Calculated properties

## Li₂NiO₂ (Immm, no. 71), T = 300 K
r²SCAN+U results
a-axis lattice thermal conductivity of a single 100 nm grain: 40 W/(m·K)
κL ∥ b (within one 100 nm grain): 9.4 W/(m·K)
intragrain lattice thermal conductivity along c for a grain size of 100 nm: 12 W/(m·K)

## Mg₃Sr₂Zn₂ (C2/m, no. 12)
DFT-r2SCAN results
temperature coefficient of resistance (TCR) at room temperature: 0.35 % per K
ρ(77 K): 4.6 μΩ cm
ρ_wire (8 nm, 300 K, best of three axes): 29 μΩ cm
current-weighted MFP at room temperature: 6.8 nm
Drude relaxation time at room temperature: 9.5 fs
Wiedemann–Franz estimate of κe at room temperature: 30 W/(m·K)

## cubic AgIn₅S₈, T = 600 K
DFT-r2SCAN results
phonon frequency at which cumulative κ_lat reaches 50% of the total: 29 cm-1
phonon frequency at which cumulative κ_lat reaches 90% of the total: 107 cm-1

## As₄Be₂SiSn (I4̄, no. 82), n-type conduction
HSE06 with spin–orbit coupling results
maximum power factor divided by relaxation time at room temperature: 7.9 ×10¹⁰ W/(m K² s)
maximum power factor divided by relaxation time at 600 K: 31 ×10¹⁰ W/(m K² s)
maximum power factor divided by relaxation time at 900 K: 65 ×10¹⁰ W/(m K² s)

## lanthanum tantalate (LaTaO₄) (P2/c, no. 13)
DFT-r2SCAN results
mean longitudinal optical phonon energy: 68 meV

## barium iron tantalate (Ba₂FeTaO₆) (Fm3̄m, no. 225)
r²SCAN+U results
distance to the convex hull: 0.0 meV atom⁻¹
calculated density: 7.54 g cm⁻³
ΔEf with SOC: -3.001 eV atom⁻¹

## P₂S₈Zn₃ (P4̄n2, no. 118)
DFT-r2SCAN results
centre of the most intense infrared absorption band: 539 cm-1
integrated intensity of the strongest infrared absorption band: 972 km/mol
sum of IR intensities: 4254 km/mol
highest polar LO phonon frequency: 629 cm-1

## FInO₃Te (P2₁/c, no. 14), hole-type charge carriers
HSE06 with spin–orbit coupling results
thermoelectric power at 600 K and a carrier density of 1e+18 cm⁻³: 750 uV/K
thermoelectric power at 600 K and a carrier density of 1e+19 cm⁻³: 552 uV/K
thermoelectric power at 600 K and a carrier density of 1e+20 cm⁻³: 355 uV/K
thermoelectric power at 600 K and a carrier density of 1e+21 cm⁻³: 168 uV/K

## RbSF5 (Pnma)
DFT-r2SCAN results
centre of the most intense infrared absorption band: 549 cm-1
integrated intensity of the strongest infrared absorption band: 681 km/mol
sum of IR intensities: 2503 km/mol
highest polar LO phonon frequency: 785 cm-1

## nickel metavanadate (NiV₂O₆) (C2/c, no. 15)
r²SCAN+U results
specific heat cv at 298 K: 0.635 kJ/(kg K)

## O₄TiV (P2₁/c, no. 14)
r²SCAN+U and HSE06 results
remark: has imaginary modes
clamped-ion dielectric permittivity ε(∞): 6.87
refr. index: 2.62
birefringence: 0.052
reflectivity below the band gap: 0.201
electronic polarizability: 9.60 Å³ per formula unit
highest polar LO phonon frequency: 863 cm-1

## germanium diarsenide (GeAs₂) (Pbam, no. 55)
r²SCAN with spin–orbit coupling results
remark: The undoped crystal's own electrons and holes change the coefficient by 10 μV/K or more up to 10¹⁸ per cm³ at 900 K, and the second set's often at heavier doping and lower temperature too. Those values hang on the gap, and on giving electrons and holes the same relaxation time. r2SCAN usually makes a gap too narrow. HSE06 gives these bands a gap of 1.24 eV
carrier concentration n = p in the undoped material at 600 K: 4.4e+15 per cm³
carrier concentration n = p in the undoped material at 900 K: 2.6e+17 per cm³

## RbLiS (P4/nmm), holes
r²SCAN with spin–orbit coupling results
maximum power factor divided by relaxation time at room temperature: 15 ×10¹⁰ W/(m K² s)
maximum power factor divided by relaxation time at 600 K: 36 ×10¹⁰ W/(m K² s)
maximum power factor divided by relaxation time at 900 K: 50 ×10¹⁰ W/(m K² s)

## O₁₂Sr₃Ta₄ (Im3̄, no. 204)
DFT-r2SCAN results
ωp: 3.8 eV
root-mean-square Fermi velocity: 0.63 ×10⁶ m/s
DOS at EF summed over both spin channels: 0.18 per eV per atom
electron-phonon coupling strength: 0.20
transport e-ph coupling strength (λtr): 0.23
phonon energy at which the cumulative transport electron-phonon coupling reaches half its total: 43 meV

## AgCrF₂O₂ (P2₁/m, no. 11), T = 300 K
r²SCAN+U results
lattice thermal conductivity along the a axis: 1.5 W/(m·K)
κph ∥ b: 2.8 W/(m·K)
LTC along the c-axis: 2.0 W/(m·K)

## AgMgP (F4̄3m, no. 216)
DFT-r2SCAN results
vibrational Helmholtz energy A_vib at 50 K: 32 meV atom⁻¹
vibrational Helmholtz energy A_vib at 100 K: 27 meV atom⁻¹
vibrational Helmholtz energy A_vib at 200 K: 7 meV atom⁻¹
vibrational Helmholtz energy A_vib at 298 K: -24 meV atom⁻¹
vibrational Helmholtz energy A_vib at 600 K: -161 meV atom⁻¹
vibrational Helmholtz energy A_vib at 1000 K: -401 meV atom⁻¹

## CoF₄Sn (P1̄, no. 2)
r²SCAN+U and HSE06 results
centre of the most intense infrared absorption band: 388 cm-1
integrated intensity of the strongest infrared absorption band: 251 km/mol
sum of IR intensities: 1868 km/mol
highest polar LO phonon frequency: 514 cm-1

## Bi₂Cl₈Hg₃S₂ (C2/m, no. 12)
r²SCAN and r²SCAN+rVV10 results
clamped-ion dielectric permittivity ε(∞): 4.72
lattice contribution to the permittivity ε_latt: 11.2
refr. index: 2.17
birefringence: 0.169
reflectivity below the band gap: 0.136
electronic polarizability: 52.5 Å³ per formula unit

## Ba3LaInO6 (R-3c)
DFT-r2SCAN results
centre of the most intense infrared absorption band: 223 cm-1
integrated intensity of the strongest infrared absorption band: 2643 km/mol
sum of IR intensities: 8154 km/mol
highest polar LO phonon frequency: 500 cm-1

## AsBa₂MgP (Cmc2₁, no. 36)
HSE06 with spin–orbit coupling results
intrinsic Seebeck coefficient at 900 K with DOS scattering: -538 uV/K

## Zn2Fe3CrO8 (R-3m)
DFT-HSE06 results
clamped-ion dielectric permittivity ε(∞): 4.65
refr. index: 2.16
birefringence: 0.013
reflectivity below the band gap: 0.134
electronic polarizability: 19.5 Å³ per formula unit

## wurtzite cuprous iodide (P6₃mc, no. 186), n-type conduction
HSE06 with spin–orbit coupling results
thermoelectric power at 900 K and a carrier density of 1e+18 cm⁻³: -430 uV/K
thermoelectric power at 900 K and a carrier density of 1e+19 cm⁻³: -238 uV/K
thermoelectric power at 900 K and a carrier density of 1e+20 cm⁻³: -88 uV/K

## Ba₄C₂CuNaO₁₀ (I4̄2m, no. 121)
DFT-r2SCAN results
largest longitudinal piezoelectric stress constant: 0.61 C m⁻²
magnitude of the hydrostatic piezoelectric strain constant: 0.0 pC/N

## Au2AsP2 (C2/m), holes
r²SCAN with spin–orbit coupling results
remark: The undoped crystal's own electrons and holes change the coefficient by 10 μV/K or more up to 10²⁰ per cm³ at 300 K, up to 10²⁰ at 600 K and up to 10²⁰ at 900 K, and the second set's often at heavier doping and lower temperature too. Those values, of which some even have their sign reversed, hang on the overlap, and on giving electrons and holes the same relaxation time. r2SCAN can close a real gap. HSE06 gives these bands no gap
thermoelectric power at 600 K and a carrier density of 1e+18 cm⁻³: 1 uV/K
thermoelectric power at 600 K and a carrier density of 1e+19 cm⁻³: 9 uV/K
thermoelectric power at 600 K and a carrier density of 1e+20 cm⁻³: 69 uV/K
thermoelectric power at 600 K and a carrier density of 1e+21 cm⁻³: 48 uV/K